hybrid DFT (HSE06) run on K3TmNb2O8 (P-3m1) (remark: 4f levels left out) finished: computed smallest direct gap = 6.06 eV
r²SCAN+rVV10 shifted to the HSE06 gap run on Ba3S4Br2 (C2/c) finished: n (λ = 589 nm, E at 36° to c) = 2.03, refractive index n_b at 589 nm = 2.14, n(589 nm) at 49° from the a axis = 2.19
DFT (r2SCAN) run on tetragonal Mn4 Sc1 Si2 (P42/mnm) finished: avg. Bader vol. (Sc) = 11.4 Å3, avg. Bader vol. (Mn) = 13.1 Å3, avg. Bader vol. (Si) = 19.2 Å3
hybrid DFT (HSE06) run on monoclinic thallium gallium sulfide finished: computed band-gap energy = 2.3 eV [expt.: band gap 2.45 eV (direct)]
hybrid DFT (HSE06) run on tetragonal Br7 Cs3 V1 (P4/mbm) finished: computed smallest direct gap = 1.49 eV
r²SCAN+rVV10 run on monoclinic K3 S6 Sm1 Tb2 (C2/m) finished: average QTAIM charge of K = 0.80 e, average QTAIM charge of Sm = 1.95 e, average QTAIM charge of Tb = 1.96 e, average QTAIM charge of S = -1.38 e
r²SCAN+rVV10 run on monoclinic Cl4 Li1 Rb1 Sr1 (P21/m) finished: minimum lithium–chlorine bond distance d_min = 2.27 angstrom, minimum strontium–chlorine bond distance d_min = 2.90 angstrom, minimum rubidium–chlorine bond distance d_min = 3.19 angstrom
r²SCAN+U run on monoclinic Cr1 N1 O5 Ta2 (P21) finished: elastic tensor component C44 = 116 GPa, elastic tensor component C55 = 113 GPa, elastic tensor component C66 = 219 GPa, elastic tensor component C15 = 5.0 GPa, elastic tensor component C25 = 1.6 GPa, elastic tensor component C35 = 10.8 GPa